Computed values

Compound  Method  Interface energy [J/m²]
interface between indium and AlGaAs2(001)  r2SCAN  0.275